Calculated properties

- gas-phase dissociation GaMe2Cl⁺ → GaMeCl⁺ + CH3: ωB97M-V//ωB97X-D3(BJ) (remark: not checked against measurements) dissociation energy at 0 K 0.75 eV
- gas-phase fragmentation of the CBr₂I⁻ anion to CBr₂⁻ and atomic iodine: ωB97M-V//ωB97X-D3(BJ) (remark: not checked against measurements) dissociation energy at 0 K 2.07 eV
- dissociation of gaseous AsOBr⁺ into AsBr and O⁺: ωB97M-V//ωB97X-D3(BJ) (remark: not checked against measurements) dissociation energy at 0 K 8.43 eV
- the gas-phase dissociation SeCl(NH2)⁺ → SeCl⁺ + NH2: ωB97M-V//ωB97X-D3(BJ) (remark: not checked against measurements) dissociation energy at 0 K 3.21 eV